First-principles data

The band of the antisymmetric deformation of CH3 bonded to O (6 modes per cell) at the reacting site after the step O-H* + Hf(OMe)4 → O-Hf(OMe)3* + MeOH on low-cristobalite SiO2(101) (single-silanol coverage: 4.9 nm⁻²) (simulation cell of 1.6 nm²) was studied in DFT (PBEsol) (remark: not checked against measurements; the product may have lower forms; rough, from few k-points), where its I_IR per cell (in-plane, x + y) equals 32 km/mol.
The band of the symmetric Ge-H stretch of GeH3 bonded to Si (one mode per cell) at the reacting site before the step GeH3* → GeH* + H2(g) (at two bonded surface atoms (Si-GeH3 and Si-H)) on otherwise hydrogen-terminated Si(110) surface (simulation cell of 1.3 nm²) was studied in r²SCAN+rVV10 (remark: not checked against measurements; this method's intensities are noisy on Si and Ge, and weak ones by twofold or more), where its infrared intensity per cell for polarization perpendicular to the surface equals 45 km/mol.